According to r²SCAN molecular dynamics, the O primary knock-on atom (PKA) in IGZO (layered, Ga/Zn-ordered structure, axes b < a < c, bonded to 3 In and 1 Zn, 182-atom cell at 0 K, kicked about 3° off [-100], 30° from pointing at a bonded neighbour, on a line that passes 1.1 Å from the In atom 1.9 Å ahead, one trajectory after a recoil of 17.2 eV) (remark: may be off, as a trajectory didn't conserve energy well) has a PKA kinetic energy at t = 28.41 fs of 1.80 eV, a PKA kinetic energy at t = 42.45 fs of 0.25 eV and a PKA kinetic energy at t = 62.72 fs of 0.29 eV.
At the DFT-HSE06 level, the S-Na pair (S_{O}–Naᵢ) in alpha-quartz silica (charge 0, spin 1/2, about C1 symmetry, nucleus: Si with 4 O at 1.59 to 1.62 Å, 3.14 Å from the atom with the most spin) (remark: the isotropic part lacks core polarization) shows a smallest-magnitude principal value of the ²⁹Si hyperfine tensor of -42.4 MHz, a ²⁹Si A-tensor principal component of second-largest magnitude of -42.6 MHz and a largest-magnitude principal component of A(²⁹Si) of -50.8 MHz.
According to binary-encounter-Bethe (BEB) theory on G0W0 levels//ωB97X-D3(BJ), gaseous TiF4(NHMe2) (name: (dimethylamine)tetrafluorotitanium) (remark: not checked against measurements) has a 100 eV total electron ionisation (EI) cross-section of 15.9 Å², a 200 eV total electron ionisation (EI) cross-section of 13.9 Å², a 500 eV total electron ionisation (EI) cross-section of 8.85 Å² and a 1000 eV total electron ionisation (EI) cross-section of 5.55 Å².
According to HSE06 on r²SCAN geometries, an In atom (bonded to 6 O; 3.75 Å from the defect) at interstitial H (charge +1; as a hydroxyl; nearest metals Ga at 2.5 Å, Ga at 2.7 Å, Ga at 2.7 Å, In at 2.7 Å and Ga at 3.3 Å) in a-In-Ga-O (cation ratio In:Ga = 1:2) (remark: such values missed their lab check, which had only other elements; a learned potential made the glass; the sign means little, as η is near 1) has a quadrupole coupling constant C_Q of ¹¹⁵In of -314 MHz.
According to DFT-PBEsol, a single adatom of Co on Ru(0001) with one quarter of its top-layer sites taken by Cr (remark: the same calculation in r2SCAN+rVV10 missed its lab check on metal adatoms; the added element's arrangement is assumed) has an energy change on adsorbing an isolated atom on the surface (negative if bound) of -4.978 eV.
At the ωB97M-V/SMD//B3LYP-D4 level, the intermediate in the aqueous cleavage of the Ga-N bond of Ga(NH2)2(NH3)-NHGa(NH2)2(NH3) (a cluster model of GaN) by H2O2 (keeping its O-O bond) (3 further explicit waters, etchant at 1 mol/L, a path on which the metal first binds the new group; at this point: with the bond whole and a new group other than water on the metal) shows a Wiberg bond order between the central Ga and the leaving N of 0.47, an IAO-derived charge of the gallium center of 1.16 e and an intrinsic atomic orbital (IAO) charge of the departing nitrogen of -0.91 e.
At the HSE06 on r²SCAN geometries level, an O atom (bonded to 4 In; 3.29 Å from the defect) at an O vacancy (charge 0; the missing O was bonded to 4 In; nearest metals In at 1.5 Å, In at 2.2 Å, In at 2.2 Å, In at 2.5 Å and In at 3.7 Å) in a-In-Ga-O (cation ratio In:Ga = 3:1) (remark: such values missed their lab check; a learned potential made the glass) shows a ¹⁷O NMR quadrupolar coupling parameter C_Q of -2.22 MHz.
At the DFT-r2SCAN level, Cl diffusion along the Σ17 (410)[001] symmetric tilt grain boundary in fcc Cu (remark: this method missed its lab check) shows a substitutional Cl energy relative to the most stable Cl site there of 0.32 eV, a substitutional chlorine–copper vacancy pair energy relative to the most stable chlorine state there of 0.00 eV and an excess energy of interstitial or interstitialcy Cl over the most favorable Cl state there of 0.55 eV.